Calculated properties

zinc-blende GaAs (F-43m), Ga on As's site next to a vacancy of As, charge +2, spin 1/2, about Cs symmetry, nucleus: As with 4 Ga at 2.44 to 2.47 Å, 3.99 Å from the atom with the most spin, mean of 2 alike | DD-PBE0 on HSE06 geometries (remark: probably depends on the cell's size; the isotropic part lacks core polarization) | isotropic ⁷⁵As hyperfine coupling a: 36.1 MHz | axial ⁷⁵As hyperfine coupling b (A∥ = a + 2b): 25.4 MHz